Calculated properties

Formula & Space group & Case & Method & Remark & Result \\
\hline
ZrPd₉Sb₂ & P4/mmm & neutral Zr antisite on the Sb site, calculated in a cell of 24 atoms & HISS & - & density of states within about 0.4 eV of the Fermi level 0.292 states/eV per atom \\
ZrNb₃C₃ & R3m & Hf dopant on a Zr site, 1-in-4 replacement & r2SCAN meta-GGA & - & density of states within about 0.4 eV of the Fermi level 0.520 states/eV per atom \\
Ti₃Mo₂Al₂C₃ & R3m & neutral C vacancy (site 3 of 3), calculated in a cell of 40 atoms & r2SCAN meta-GGA & - & density of states within about 0.4 eV of the Fermi level 0.486 states/eV per atom \\
Ba₂Pd₄ZnAs₃ & P4̄m2 & - & r2SCAN meta-GGA & - & density of states within about 0.4 eV of the Fermi level 0.476 states/eV per atom \\
PdGa₄Al & I4/mcm & - & TM & doubtful & density of states within about 0.4 eV of the Fermi level 0.261 states/eV per atom \\
PtNi₃Si₅ & P3m1 & In dopant on a Si site (site 5 of 5), 1-in-20 replacement & r2SCAN meta-GGA & - & density of states within about 0.4 eV of the Fermi level 0.284 states/eV per atom \\
PtPdNi2Si2 & P4mm & - & LAK & - & density of states within about 0.4 eV of the Fermi level 0.190 states/eV per atom \\
La₂Zn₂In & P4/mbm & neutral native La interstitial, calculated in a cell of 30 atoms & HSE06 hybrid DFT & - & density of states within about 0.4 eV of the Fermi level 0.618 states/eV per atom \\
TaW₃S₅Se₃ & P3m1 & neutral Cu interstitial, calculated in a cell of 36 atoms & HSE06+D3(BJ) & - & density of states within about 0.4 eV of the Fermi level 0.152 states/eV per atom \\
Y2RuNi3P4 & P-4m2 & - & r2SCAN meta-GGA & - & density of states within about 0.4 eV of the Fermi level 0.410 states/eV per atom \\
Fe₂PtPdSi₂ & P4mm & Ru dopant on a Fe site, 1-in-8 replacement & DFT (PBEsol) & - & density of states within about 0.4 eV of the Fermi level 0.653 states/eV per atom; spin polarisation near the Fermi level -58.37 %; net spin moment of the cell 13.45 μB; largest spin moment on one atom 1.923 μB \\
Ti2NbIn & Fm-3m & Mn substituting for Ti, 1 in 16 & r2SCAN meta-GGA & doubtful: the cells may be in different spin or electronic states, so their differences needn't come from the stated change & density of states within about 0.4 eV of the Fermi level 0.815 states/eV per atom; spin polarisation near the Fermi level -0.37 %; net spin moment of the cell 2.806 μB \\
Ca₂AgAl₇ & P4̄m2 & Li dopant on an Ag site, 1-in-4 replacement & SOGGA & - & density of states within about 0.4 eV of the Fermi level 0.282 states/eV per atom \\
Pd₇Ge & Fm3̄m & Ga dopant on a Ge site, 1-in-4 replacement & r2SCAN meta-GGA & - & density of states within about 0.4 eV of the Fermi level 1.100 states/eV per atom \\
Ba₂ScSnO₆ & Fm3̄m & In dopant on a Sn site, 1-in-4 replacement & r²SCAN+SOC & - & density of states within about 0.4 eV of the Fermi level 0.747 states/eV per atom \\
Ti₄VGe₃ & I4/mcm & - & HSE12s & - & density of states within about 0.4 eV of the Fermi level 0.509 states/eV per atom \\
ScCo2Ga3 & Cmcm & - & DFT (PBEsol) & - & density of states within about 0.4 eV of the Fermi level 0.570 states/eV per atom; shear modulus (Hill average) 55.35 GPa; Young's modulus (Hill average) 145.6 GPa; Poisson's ratio (Hill average) 0.315; longitudinal speed of sound in a polycrystal 5.338 km/s; transverse speed of sound in a polycrystal 2.775 km/s \\
AlB2-type VB2 & P6/mmm & neutral C interstitial, 24-atom cell & rSCAN & - & density of states within about 0.4 eV of the Fermi level 0.344 states/eV per atom \\
FeCu₂Al₄ & I4/mmm & Ga dopant on an Al site, 1-in-20 replacement & r²SCAN+rVV10 & - & density of states within about 0.4 eV of the Fermi level 0.453 states/eV per atom \\
Ni₃AuO & Pm3̄m & neutral Au vacancy, calculated in a cell of 35 atoms & r2SCAN meta-GGA & - & density of states within about 0.4 eV of the Fermi level 1.293 states/eV per atom \\
ordered Hf₀.₅Ti₀.₅As₀.₅P₀.₅ & P6₃mc & Te dopant on a P site, 1-in-8 replacement & AM05 & - & density of states within about 0.4 eV of the Fermi level 0.379 states/eV per atom \\
In₃Se₂S₂ & R3m & neutral S vacancy (site 1 of 2), calculated in a cell of 28 atoms & HSE06 hybrid DFT & - & density of states within about 0.4 eV of the Fermi level 0.183 states/eV per atom \\
SrAu₄In & F4̄3m & K dopant on a Sr site, 25% K doping & HSE06 hybrid DFT & - & density of states within about 0.4 eV of the Fermi level 0.405 states/eV per atom \\
NbPtSi & Pnma & Co substituting for Pt, 25% Co & r2SCAN meta-GGA & - & density of states within about 0.4 eV of the Fermi level 0.525 states/eV per atom \\